{"compound": "4H-SiC", "space_group": "P63mc", "system": "at 12 GPa, started as P63mc (form 1)", "method": "PBEsol", "calculated minimum direct energy gap [eV]": 3.268, "expt.": "SiC (cubic, F-43m) at ambient pressure: smallest direct gap = 6.0 eV (300 K)"}
{"compound": "CuP2SbSe6", "space_group": "P-31c, #163", "system": "+1.6% biaxial strain in the (11-20) plane, other dimensions held", "method": "PBE0", "calculated minimum direct energy gap [eV]": 2.318}
{"compound": "TiSn2SiO8", "space_group": "P3m1", "system": "at 1 GPa", "method": "HSEsol", "calculated minimum direct energy gap [eV]": 4.909}
{"compound": "LiNbBr6", "space_group": "R-3, #148", "method": "PBE0@PBE", "calculated minimum direct energy gap [eV]": 3.333}
{"compound": "lanthanum copper oxyselenide (LaCuOSe)", "space_group": "P4/nmm, #129", "method": "GW (G₀W₀@PBE)", "calculated minimum direct energy gap [eV]": 2.488, "expt.": "band gap = 2.8 eV (ZrCuSiAs type)"}
{"compound": "LiScF4", "space_group": "R-3m", "system": "at 2.5 GPa", "method": "PBE", "calculated minimum direct energy gap [eV]": 6.020}
{"compound": "Sr2PdO3", "space_group": "Immm, #71", "method": "HSE06@PBE", "calculated minimum direct energy gap [eV]": 2.232}
{"compound": "Al2NP", "space_group": "P3m1", "system": "+1.5% biaxial strain in the (0001) plane, other dimensions held", "method": "HSE06+D3(BJ)", "calculated minimum direct energy gap [eV]": 0.279}
{"compound": "Na2MgSe2", "space_group": "Ibam, #72", "system": "-2.4% uniaxial strain along [001]", "method": "PBE0", "calculated minimum direct energy gap [eV]": 3.828}
{"compound": "ordered Ga0.5Al0.5BN2", "space_group": "Cm, #8", "system": "+1.5% uniaxial strain along [001]", "method": "PBE0@PBE", "calculated minimum direct energy gap [eV]": 5.955}
{"compound": "LiScBi2O7", "space_group": "C2, #5", "method": "GW (G₀W₀@PBEsol)", "calculated minimum direct energy gap [eV]": 1.570}
{"compound": "ScInO3", "space_group": "R3c, #161", "system": "+1% biaxial strain in the (10-10) plane", "method": "HSEsol", "calculated minimum direct energy gap [eV]": 4.263}
{"compound": "ordered WSe0.25Te1.75", "space_group": "P3m1, #156", "system": "-2% biaxial strain in the (0001) plane", "method": "PBE", "calculated minimum direct energy gap [eV]": 0.894}
{"compound": "ordered SnS1.5Te0.5", "space_group": "R-3m, #166", "system": "+1% uniaxial strain along [11-20]", "method": "HSE03", "calculated minimum direct energy gap [eV]": 0.441}
{"compound": "ordered LiTa0.5Nb0.5O3", "space_group": "C2, #5", "system": "+1.5% uniaxial strain along [010], other dimensions held", "method": "HSE06@PBE", "calculated minimum direct energy gap [eV]": 5.850}
{"compound": "KLaNBr", "space_group": "R3m, #160", "system": "-0.8% biaxial strain in the (11-20) plane", "method": "rVV10", "calculated minimum direct energy gap [eV]": 2.378}